DFT results

Within r2SCAN+rVV10, MeCHO adsorbed on Si(100)-(2×1), with one Cl on each dimer atom (undissociated, 0.85 molecules/nm²) (remark: at best metastable, as a reacted form is lower in r2SCAN+rVV10) is found to have a shortest nonbonded distance from adsorbate O to surface Cl of 3.22 Å, a largest change in C-O bond length on adsorption of 0.002 Å, a largest change in C-C bond length on adsorption of -0.001 Å and a largest change in C-H bond length on adsorption of 0.001 Å.